Simulation summary

With HSE06+D3, we obtain for O8 Sr1 Te3 (P4$_{2}$/m) a heat of formation of -1.49 eV/atom. With r²SCAN+rVV10, we obtain for As1 Cd1 P1 (P4$_{1}$2$_{1}$2) a heat of formation of -0.12 eV/atom. With r2SCAN meta-GGA, we obtain for Mg4Ag5In (R-3m) a heat of formation of -0.19 eV/atom. With r²SCAN+rVV10, we obtain for Se4 Sr3 Zn1 (P$\bar{4}$3m) a heat of formation of -1.63 eV/atom.